First-principles data

[HSE06 on r2SCAN geometries] amorphous In-Ga-Zn-O (In:Ga:Zn = 2:1:1), O atom (bonded to 3 In; 3.23 Å from the defect) at an O vacancy (charge 0; the missing O was bonded to 4 In; nearest metals In at 1.7 Å, In at 1.9 Å, In at 2.4 Å, In at 2.7 Å and In at 3.6 Å) (remark: such values missed their lab check; a learned potential made the glass): ¹⁷O NMR quadrupolar coupling parameter C_Q = 4.56 MHz
[DFT-r2SCAN] amorphous InGaZnO4 generated with a cooling rate of 270 K/ps, In atom (bonded to 6 O at 2.08 to 2.37 Å), pristine, quenched model 6 (remark: such values missed their lab check, which had only other elements; a learned potential made the glass): C_Q (e²qQ/h) of ¹¹⁵In = 208 MHz, EFG asymmetry parameter η = 0.42
[transition-state theory on rev-vdW-DF2//r2SCAN+rVV10] bare Ru(0001), bis(ethylcyclopentadienyl)ruthenium adsorbed on a full inhibitor layer of diethyl sulfide (bound by Et2S → C2H5S* + C2H5*; 2.5 per nm²), less one molecule per cell,, 1.57 nm² cell, gas at 10 Pa (remark: not checked against measurements; the inhibitors move aside, over an unknown barrier; with estimated vibrations): base-10 logarithm of the equilibrium fractional coverage of the intact adsorbate at 250 °C, without reactions = -5.3
[LAK on r2SCAN geometries] amorphous In-Ga-Zn-O (In:Ga:Zn = 4:2:3), In atom (bonded to 5 O; 2.88 Å from the defect) at an O vacancy holding one H (charge -1; as H on metal; the missing O was bonded to 1 In, 1 Ga and 1 Zn; nearest metals Ga at 1.4 Å, In at 1.8 Å, Zn at 2.2 Å, In at 3.2 Å and Zn at 3.3 Å) (remark: such values missed their lab check, which had only other elements; a learned potential made the glass; it may ionize in a larger cell; metals trap two of the electrons, and in HSE06 such forms are almost never as stable as charge +1): C_Q (e²qQ/h) of ¹¹⁵In = -110 MHz
[binary-encounter-Bethe (BEB) theory on Hartree-Fock orbitals with an ωB97M-V threshold] gaseous Al(CH2SiMe3)Cl2, name: dichloro(trimethylsilylmethyl)aluminium (remark: not checked against measurements): kiz (Maxwellian, Te = 2 eV) = 3.5e-16 m³/s, kiz (Maxwellian, Te = 3 eV) = 3.5e-15 m³/s, kiz (Maxwellian, Te = 5 eV) = 2.7e-14 m³/s, kiz (Maxwellian, Te = 10 eV) = 1.5e-13 m³/s
[r2SCAN+rVV10//rev-vdW-DF2] N2H4 + F → NH2NH + HF reaction with all species adsorbed on Ir(211) (remark: the same calculation in rev-vdW-DF2 missed its lab check; the top lies below the separated reactants or products): activation barrier with respect to the separately adsorbed reactants = 0.40 eV
[HISS] an O vacancy holding one H in amorphous In-Ga-Zn oxide (In:Ga:Zn = 1:1:2), mean over sites, Fermi level at the conduction band minimum, against ½O2 and ½H2 (remark: a learned potential made the glass; not checked against measurements): defect formation energy, q = +1 = 3.83 eV
[ωB97M-V//ωB97X-D3(BJ)] ion-pair production in the gas phase (e + WO2S → WO2⁺ + S⁻ + e) (remark: not checked against measurements): thermochemical threshold Eth(0 K) = 11.01 eV
[DFT-r2SCAN] quartz (O2Si) (space group P3221, no. 154), substitutional Ga on the Si site complexed with interstitial H, M_tot = 1 μ_B at q = +1, M_tot = 0 μ_B at q = 0 (remark: one charge would lose its carrier to a band; depends on the cell's size): ΔQ (+1/0) = 1.09 amu^½ Å, max. atomic displacement, +1/0 = 0.07 Å
[PBE0-D3(BJ)//ωB97X-D3(BJ)] the gas-phase dissociative ionization e⁻ + LuBr3 → LuBr2⁺ + Br + 2 e⁻ (remark: not checked against measurements): thermochemical threshold Eth(0 K) = 11.40 eV
[scalar-relativistic r2SCAN] an isolated pair of neutral C and Na atoms, lowest electronic state found: ΔE from the lowest to the next-lowest electronic configuration found at R = 1.2 Å = 0.82 eV, ΔE from the lowest to the next-lowest electronic configuration found at R = 1.3 Å = 0.40 eV, ΔE from the lowest to the next-lowest electronic configuration found at R = 1.4 Å = 0.21 eV, ΔE from the lowest to the next-lowest electronic configuration found at R = 1.5 Å = 0.81 eV
[harmonic transition-state theory on r2SCAN+rVV10//rev-vdW-DF2] elementary step CNC(CH2)NC* + * → CH2CNC* + CN* on Ni(111) (remark: the same calculation in rev-vdW-DF2 missed its lab check on barriers): log10 kf(200 °C) in s⁻¹ = -0.8, log10 kf(300 °C) in s⁻¹ = 1.6, log10 kf(400 °C) in s⁻¹ = 3.3, log10 of the backward rate constant in site⁻¹ s⁻¹ at 300 °C and unit coverages = 4.4